Calculated properties

| Compound | Symmetry | experimental value | Method | Calculated band gap [eV] |
|---|---|---|---|---|
| keatite (SiO2) | P43212 | SiO2 (amorphous, fused silica): band gap 8.9 eV | DD-r2SCANH | 10.26 |
| SrZrF6 | Fm-3m | - | HSE06 | 9.32 |